Computed values

Formula, Space group, Case, Functional, Vacuum work function [eV], experimental value
tetragonal InLi3 (100), I4/mmm, film 6.3 angstroms in thickness, DFT-r2SCAN, 3.31, -
PtCu2Al2, C2/m, "(001) surface, 4.5 Å film", DFT-PBE, 4.07, -
Al, R-3m, "(10-11) surface, 17.5 Å film", DFT-r2SCAN, 4.25, Al (phase not stated): work function = 4.28 eV (polycrystal or average over low-index faces)
vanadium dioxide, -, "film, in (100) orientation,, around 11 Å in thickness", DFT (LDA), 5.99, -
CoPdNi, P3m1, "(11-20) surface, 7.8 Å film", DFT-PBEsol, 4.64, -
TaHf3S3Se5, -, two-dimensional structure, DFT-r2SCAN, 5.08, -
rhombohedral SnPb4S2Te3 (11-20), R-3m, film 6.6 angstroms in thickness, BLYP, 3.74, -
beta-cobalt aluminide (110), -, film 10.0 angstroms in thickness, DFT-PBE, 4.86, -